DFT results

[HSE06] orthorhombic Tl5NbS4Cl2 (space group #38): theoretical direct band gap = 2.58 eV, theoretical energy gap including spin-orbit interaction = 2.18 eV, theoretical smallest same-k valence-to-conduction gap with SOC = 2.50 eV
[r2SCAN] Ru2NbGe (space group I4/mmm): avg. Im ε_inter for λ from 800 to 2500 nm = 10
[r²SCAN+rVV10] monoclinic Na3GdBr6 (space group #14): Nv at 300 K = 4.7e+19 per cm³, spacing between the uppermost valence band and the next one of like spin = 0.05 eV, magnitude of the VBM offset between spin channels = 0.11 eV
[GW (G0W0 from r²SCAN)] rhombohedral CdZnTeSe (space group #160): theoretical direct band gap = 1.91 eV, renormalisation factor Z at the valence-band maximum = 0.78, QP weight at the CBM = 0.80, theoretical energy gap including spin-orbit interaction = 1.68 eV, theoretical smallest same-k valence-to-conduction gap with SOC = 1.68 eV
[HSE06] monoclinic Ga2TeSeS (space group #9): theoretical bandgap = 1.95 eV
[r2SCAN] rhombohedral CePa3O8 (space group #166): formation energy = -3.90 eV/atom
[HSE06] monoclinic Pb2MnO2Cl2 (space group #12): theoretical direct band gap = 3.00 eV, theoretical energy gap including spin-orbit interaction = 2.68 eV
[r2SCAN] LaSiF7 (space group P21/m): 2p-projected electron count per F site in the occupied bands = 5.6, occupied F 2p band center relative to the valence band maximum = -1.81 eV
[r2SCAN] Au5GeBi (space group P4/mmm): 6s-projected electron count per Bi site in the occupied bands = 1.9, occupied Bi 6s band center relative to the Fermi level = -11.07 eV, 6p-projected electron count per Bi site in the occupied bands = 3.3, occupied Bi 6p band center relative to the Fermi level = -3.46 eV
[r2SCAN] Y3MgPd2CuAl2 (space group Amm2): g(EF) = 0.63 per eV per atom
[r²SCAN+U] monoclinic Sr2GdMoO6 (space group #14): compression modulus = 142 GPa
[r²SCAN+SOC] rhombohedral Cs3Y2Br9 (space group #167): SOC-corrected r2SCAN band gap = 4.34 eV